Crystal	Space group	Functional	Remark	net magnetization [Bohr magnetons per atom]
BaMgPd	Pnma	PBE	-	0.00
Ru₃Ti₈Si₅	I422, No. 97	r²SCAN	the magnetic order is undecided	0.07
Co₄MnTh	P6₃/mmc, No. 194	r²SCAN	-	1.50
IrTeBr	C2/m, No. 12	r2SCAN+rVV10	-	0.00
Bi₄Cu₃La₃	I-43d, No. 220	PBE	-	0.00
ReNbY₂N₆	P2₁, No. 4	r²SCAN	-	0.00
In₃Au₂Sb	I-42d, No. 122	r²SCAN	-	0.00
AuTlSe	Cmcm, No. 63	r2SCAN+rVV10	-	0.00